Computed values

C replacing O, plus added H, near the interface of an amorphous SiO2 layer on amorphous InGaZnO4 (d_int = 2.2 Å (in a-InGaZnO4, from interface #2)) was studied in HSE06 hybrid DFT (remark: one site in one model; a metastable level; the glass itself may hold the carrier; includes a wider rearrangement of the stack; this method missed its lab check), where its transition level above valence band of amorphous InGaZnO4 (+2/+1) equals 2.13 eV.